First-principles data

MgAl2O4 spinel (space group Fd-3m), ruthenium at an interstitial site (Ru_i)
functional: r2SCAN
remark: this charge state isn't settled
d_NN(Ru–O) at q = 0: 2.06 angstrom